Computed values

PBE+D3(BJ) gives a 2D sheet of SnGe2S3Se3 [#157] (thickness of 2 layers) a cleavage energy of 0.37 J m⁻².
HSEsol gives a neutral Zn-site vacancy (V_Zn) (site 2 of 2) in MgZn2S3 [#156] (24-atom simulation cell) (remark: doubtful) a total spin moment per cell of 2 μB.